According to PET-OMAD-S (machine-learned potential), AgNaTe in P4/nmm has a shear modulus (Hill average) of 11.84 GPa, a Young's modulus (Hill average) of 31.35 GPa, an elastic constant C11 of 57.06 GPa, an elastic constant C12 of 7.79 GPa, an elastic constant C13 of 22.98 GPa and an elastic constant C33 of 46.37 GPa.
At the SevenNet-0 (machine-learned potential) level, K2PdS2 in Cmc21 shows a shear modulus (Hill average) of 11.95 GPa, a Young's modulus (Hill average) of 31.99 GPa, a Poisson's ratio (Hill average) of 0.338, a longitudinal speed of sound in a polycrystal of 3.879 km/s, a transverse speed of sound in a polycrystal of 1.918 km/s and an elastic Debye temperature of 218.0 K.
According to DFT-PBEsol, AlAsGa2Te3 in Cm has a shear modulus (Hill average) of 24.48 GPa, a Young's modulus (Hill average) of 61.17 GPa, a Poisson's ratio (Hill average) of 0.249, a longitudinal speed of sound in a polycrystal of 3.726 km/s and a transverse speed of sound in a polycrystal of 2.154 km/s.
At the MACE-MPA-0 (machine-learned potential) level, ordered Ga0.75Al0.25As0.25Sb0.75 in Cm shows a shear modulus (Hill average) of 26.51 GPa, a Young's modulus (Hill average) of 67.77 GPa, a Poisson's ratio (Hill average) of 0.278, a Vickers hardness (empirical estimate) of 4.003 GPa, a longitudinal speed of sound in a polycrystal of 4.164 km/s and a transverse speed of sound in a polycrystal of 2.308 km/s.
According to MACE-MPA-0 (machine-learned potential), AgOTeY in R-3m has a shear modulus (Hill average) of 27.06 GPa, a Young's modulus (Hill average) of 71.45 GPa, an elastic constant C11 of 87.35 GPa, an elastic constant C12 of 47.61 GPa, an elastic constant C13 of 56.39 GPa and an elastic constant C33 of 106.6 GPa.
According to DFT-PBEsol, Li2O4PtRb2 in C2/m has a shear modulus (Hill average) of 40.18 GPa, a Young's modulus (Hill average) of 102.3 GPa, a Poisson's ratio (Hill average) of 0.273, a longitudinal speed of sound in a polycrystal of 4.488 km/s and a transverse speed of sound in a polycrystal of 2.506 km/s.
According to EAM (force field), Ag5Cu in Pmmm has a shear modulus (Hill average) of 33.51 GPa, a Young's modulus (Hill average) of 91.41 GPa, a Poisson's ratio (Hill average) of 0.364, a longitudinal speed of sound in a polycrystal of 3.923 km/s, a transverse speed of sound in a polycrystal of 1.815 km/s and an elastic Debye temperature of 239.6 K.
At the SevenNet-0 (machine-learned potential) level, As2La3Se in Immm shows a shear modulus (Hill average) of 25.52 GPa, a Young's modulus (Hill average) of 67.80 GPa, a Poisson's ratio (Hill average) of 0.328, a longitudinal speed of sound in a polycrystal of 4.034 km/s, a transverse speed of sound in a polycrystal of 2.040 km/s and an elastic Debye temperature of 221.3 K.
According to PET-MAD-S 1.6 (machine-learned potential), Ga2NY4 in I4/mmm has a shear modulus (Hill average) of 42.65 GPa, a Young's modulus (Hill average) of 107.5 GPa, an elastic constant C11 of 160.2 GPa, an elastic constant C12 of 40.44 GPa, an elastic constant C13 of 41.53 GPa and an elastic constant C33 of 113.2 GPa.
According to DFT-PBEsol, CdPbSe4Sn2 in C2/m has a shear modulus (Hill average) of 23.53 GPa, a Young's modulus (Hill average) of 61.98 GPa, a Poisson's ratio (Hill average) of 0.317, a longitudinal speed of sound in a polycrystal of 3.545 km/s and a transverse speed of sound in a polycrystal of 1.836 km/s.
According to MACE-MPA-0 (machine-learned potential), Cd2In6Y3Zn in C2/m has a shear modulus (Hill average) of 33.36 GPa, a Young's modulus (Hill average) of 83.51 GPa, a highest zone-centre vibration of the computed cell of 159.6 cm⁻¹, an energy of mixing from YZnIn2 and YCdIn2 in the P4/mmm structure of 2.052 meV/atom, a Poisson's ratio (Hill average) of 0.252 and a longitudinal speed of sound in a polycrystal of 3.755 km/s.
At the PET-OMat-S (machine-learned potential) level, ordered LaCuGe0.5Sn0.5 in P-6m2 shows a shear modulus (Hill average) of 35.27 GPa, a Young's modulus (Hill average) of 90.52 GPa, an elastic constant C11 of 135.4 GPa, an elastic constant C12 of 52.09 GPa, an elastic constant C13 of 51.13 GPa and an elastic constant C33 of 75.20 GPa.
At the PET-OMAD-S (machine-learned potential) level, TaNb3SbN3 in Cm shows a shear modulus (Hill average) of 85.10 GPa, a Young's modulus (Hill average) of 211.9 GPa, a Poisson's ratio (Hill average) of 0.245, a longitudinal speed of sound in a polycrystal of 5.236 km/s, a transverse speed of sound in a polycrystal of 3.042 km/s and an elastic Debye temperature of 416.2 K.
At the PET-OMAD-S (machine-learned potential) level, MgScInS4 in Imma shows a shear modulus (Hill average) of 27.65 GPa, a Young's modulus (Hill average) of 73.58 GPa, a Poisson's ratio (Hill average) of 0.330, a longitudinal speed of sound in a polycrystal of 5.621 km/s, a transverse speed of sound in a polycrystal of 2.829 km/s and an elastic Debye temperature of 340.0 K.
At the DFT-PBEsol level, AlNaO6PbSn in R3 shows a shear modulus (Hill average) of 70.14 GPa, a Young's modulus (Hill average) of 178.3 GPa, an elastic constant C11 of 244.5 GPa, an elastic constant C12 of 102.7 GPa, an elastic constant C13 of 70.32 GPa and an elastic constant C33 of 202.8 GPa.
According to MACE-MPA-0 (machine-learned potential), As2Ba2OPb2 in I4/mmm has a shear modulus (Hill average) of 20.87 GPa, a Young's modulus (Hill average) of 53.23 GPa, an elastic constant C11 of 75.72 GPa, an elastic constant C12 of 28.44 GPa, an elastic constant C13 of 20.45 GPa and an elastic constant C33 of 67.09 GPa.
At the PET-MAD-S 1.6 (machine-learned potential) level, Cd2S3Sn in Immm shows a shear modulus (Hill average) of 28.99 GPa, a Young's modulus (Hill average) of 75.87 GPa, a highest zone-centre vibration of the computed cell of 255.2 cm⁻¹, a Poisson's ratio (Hill average) of 0.309, a longitudinal speed of sound in a polycrystal of 4.312 km/s and a transverse speed of sound in a polycrystal of 2.268 km/s.
According to SevenNet-l3i5 (machine-learned potential), LuO3Sc in P-6m2 has a shear modulus (Hill average) of 54.37 GPa, a Young's modulus (Hill average) of 144.2 GPa, an elastic constant C11 of 207.5 GPa, an elastic constant C12 of 119.8 GPa, an elastic constant C13 of 46.47 GPa and an elastic constant C33 of 425.0 GPa.
According to PET-MAD-S 1.6 (machine-learned potential), Al2As4BIn in Amm2 has a shear modulus (Hill average) of 42.79 GPa, a Young's modulus (Hill average) of 106.8 GPa, a Poisson's ratio (Hill average) of 0.248, a Vickers hardness (empirical estimate) of 6.462 GPa, a longitudinal speed of sound in a polycrystal of 5.290 km/s and a transverse speed of sound in a polycrystal of 3.061 km/s.
According to MACE-MPA-0 (machine-learned potential), AgBa2CCo in P4/mmm has a shear modulus (Hill average) of 17.35 GPa, a Young's modulus (Hill average) of 45.99 GPa, an elastic constant C11 of 81.66 GPa, an elastic constant C12 of 16.02 GPa, an elastic constant C13 of 11.67 GPa and an elastic constant C33 of 170.1 GPa.
According to EAM (force field), ordered Mo0.5W1.5Ta in P2/m has a shear modulus (Hill average) of 116.5 GPa, a Young's modulus (Hill average) of 304.0 GPa, a Poisson's ratio (Hill average) of 0.305, a longitudinal speed of sound in a polycrystal of 4.941 km/s, a transverse speed of sound in a polycrystal of 2.619 km/s and an elastic Debye temperature of 342.7 K.
At the SevenNet-l3i5 (machine-learned potential) level, Ag2BaCdZn in F222 shows a shear modulus (Hill average) of 6.78 GPa, a Young's modulus (Hill average) of 19.27 GPa, a Poisson's ratio (Hill average) of 0.421, a longitudinal speed of sound in a polycrystal of 2.712 km/s, a transverse speed of sound in a polycrystal of 1.002 km/s and an elastic Debye temperature of 114.2 K.
At the SevenNet-l3i5 (machine-learned potential) level, AlCa2O6Ta in Fm-3m shows a shear modulus (Hill average) of 98.98 GPa, a Young's modulus (Hill average) of 251.8 GPa, an elastic constant C11 of 315.0 GPa, an elastic constant C12 of 119.0 GPa, an elastic constant C44 of 99.62 GPa and a Poisson's ratio (Hill average) of 0.272.
According to PET-MAD-S 1.6+D3(BJ) (machine-learned potential), B2Ga3P5 in Imm2 has a shear modulus (Hill average) of 79.39 GPa, a Young's modulus (Hill average) of 192.0 GPa, a Poisson's ratio (Hill average) of 0.209, a Vickers hardness (empirical estimate) of 11.99 GPa, a longitudinal speed of sound in a polycrystal of 7.378 km/s and a transverse speed of sound in a polycrystal of 4.473 km/s.
At the PBEsol+U level, BaO8SnV2 in P-3m1 shows a shear modulus (Hill average) of 25.91 GPa, a Young's modulus (Hill average) of 69.39 GPa, an elastic constant C11 of 133.1 GPa, an elastic constant C12 of 68.15 GPa and an elastic constant C13 of 40.96 GPa.
According to PET-OMAD-S (machine-learned potential), Ba2CdSeO6 in Fm-3m has a shear modulus (Hill average) of 63.79 GPa, a Young's modulus (Hill average) of 164.1 GPa, an elastic constant C11 of 214.3 GPa, an elastic constant C12 of 84.62 GPa, an elastic constant C44 of 63.10 GPa and a Poisson's ratio (Hill average) of 0.286.
According to PET-OMAD-S (machine-learned potential), ordered Hg0.5Zn0.5Se in Pmn21 has a shear modulus (Hill average) of 19.56 GPa, a Young's modulus (Hill average) of 52.47 GPa, a Poisson's ratio (Hill average) of 0.341, a longitudinal speed of sound in a polycrystal of 3.418 km/s, a transverse speed of sound in a polycrystal of 1.677 km/s and an elastic Debye temperature of 191.0 K.
At the DFT-PBEsol level, Br2Cl4InLiNa2 in P1 shows a shear modulus (Hill average) of 7.56 GPa, a Young's modulus (Hill average) of 19.27 GPa, a highest zone-centre vibration of the computed cell of 273.0 cm⁻¹, an energy of mixing from Na2LiInBr6 and Na2LiInCl6 in the R3 structure of 0.087 meV/atom, a Poisson's ratio (Hill average) of 0.275 and a longitudinal speed of sound in a polycrystal of 2.872 km/s.
At the PET-OMAD-S (machine-learned potential) level, Al2Ga2N3Sb in C2 shows a shear modulus (Hill average) of 67.43 GPa, a Young's modulus (Hill average) of 172.1 GPa, a Poisson's ratio (Hill average) of 0.276, a longitudinal speed of sound in a polycrystal of 6.473 km/s, a transverse speed of sound in a polycrystal of 3.601 km/s and an elastic Debye temperature of 492.4 K.
According to PET-OMat-S (machine-learned potential), Au9NbV2 in P-3m1 has a shear modulus (Hill average) of 14.46 GPa, a Young's modulus (Hill average) of 41.95 GPa, a highest zone-centre vibration of the computed cell of 177.9 cm⁻¹, a Poisson's ratio (Hill average) of 0.450, a longitudinal speed of sound in a polycrystal of 3.225 km/s and a transverse speed of sound in a polycrystal of 0.971 km/s.
According to PET-MAD-S 1.6 (machine-learned potential), Zn4Al in C2/m has a shear modulus (Hill average) of 19.23 GPa, a Young's modulus (Hill average) of 52.91 GPa, a Poisson's ratio (Hill average) of 0.375, a longitudinal speed of sound in a polycrystal of 3.845 km/s, a transverse speed of sound in a polycrystal of 1.717 km/s and an elastic Debye temperature of 235.5 K.
According to HISS, SrCa3SiGeO8 in C2 has a shear modulus (Hill average) of 45.14 GPa, a Young's modulus (Hill average) of 118.0 GPa, a highest zone-centre vibration of the computed cell of 932.9 cm⁻¹, an energy of mixing from Sr4SiGeO8 and Ca4SiGeO8 in the F222 structure of 4.262 meV/atom, a Poisson's ratio (Hill average) of 0.308 and a longitudinal speed of sound in a polycrystal of 6.605 km/s.